Computed values

| Compound | Space group | Case | Method | Remark | Work function [eV] |
|---|---|---|---|---|---|
| hexagonal NiTiSi | P-62m | (10-10)-oriented surface, 15.7 Å thick layer | PBEsol | - | 3.7 |
| rhombohedral ZrCrCN | R3m | (11-20)-oriented surface, 6.3 Å thick layer | PBEsol | not the ground state | 3.3 |
| WNb3Se8 | - | neutral W-on-Nb antisite defect (site 3 of 3) in a sheet, simulation box of 36 atoms | r2SCAN | - | 5.6 |
| orthorhombic ordered Zr0.5Ti1.5N | Amm2 | (010)-oriented surface, 13.9 Å thick layer | HSE06 | - | 3.6 |
| orthorhombic Mo5V6Ti | Cmmm | (010)-oriented surface, 12.9 Å thick layer | HSE06 | - | 4.8 |
| monoclinic Sc3GeTe2 | C2/c | (010)-oriented surface, 12.0 Å thick layer | r2SCAN | - | 3.6 |
| orthorhombic GaPd2Sc2 | Immm | (001)-oriented surface, 11.5 Å thick layer | HSE06 | - | 2.8 |
| MoSi2-type AlAu2 | - | (101)-oriented surface, 15.6 Å thick layer | r2SCAN+SOC | - | 4.8 |
| tetragonal AlTa | I41/amd | (110)-oriented surface, 11.1 Å thick layer | HSE03 | - | 4.0 |
| tetragonal Pd4Ti | I4/m | (001)-oriented surface, 3.8 Å thick layer | LDA | - | 4.8 |
| orthorhombic Ag3SF2 | Immm | (010)-oriented surface, 9.8 Å thick layer | PBEsol | - | 5.3 |
| tetragonal AuPd2Ca3 | P4/mmm | (110)-oriented surface, 4.9 Å thick layer | PBEsol | - | 2.7 |
| Mo2Y2Ge2C | - | slab cut parallel to the (100) plane, ≈9-Å-thick layer with the outermost Mo substituted by Cr, indices in the ordered crystal's lattice basis | r2SCAN | doubtful | 3.6 |
| orthorhombic Ag3Pd | Pmmn | (100)-oriented surface, 4.7 Å thick layer | BLYP | - | 4.4 |
| hexagonal InPd3 | P63/mmc | (0001)-oriented surface, 20.4 Å thick layer | r2SCAN+rVV10 | - | 4.9 |
| Sc3ZnN | Cmcm | (110) surface, 12.5 Å film | PBEsol | - | 3.0 |
| trigonal NiCo5Fe6 | P-3m1 | (10-10)-oriented surface, 6.9 Å thick layer | PBEsol | - | 4.4 |
| tetragonal La5NS4 | I4/mmm | (110)-oriented surface, 8.6 Å thick layer | PBEsol | - | 2.2 |
| hexagonal ZnAu3 | P-6m2 | (11-20)-oriented surface, 7.3 Å thick layer | HSE06 | - | 4.6 |
| tetragonal Zr4ScN5 | I4/m | (110)-oriented surface, 10.1 Å thick layer | r2SCAN | - | 2.3 |
| La3RhAu | Cmcm | (100) surface, 8.2 Å film | HSE06 | - | 2.8 |
| tetragonal RuCr2V3 | P4/mmm | (101)-oriented surface, 5.5 Å thick layer | HSE06 | - | 3.9 |
| Al2CoHf | - | slab cut parallel to the (001) plane, ≈13-Å-thick layer with the outermost Al substituted by In, indices in the ordered crystal's lattice basis | HSE06 | - | 3.7 |
| tetragonal SnAu2BaSb | I-4m2 | (100)-oriented surface, 7.1 Å thick layer | HSE06 | - | 3.9 |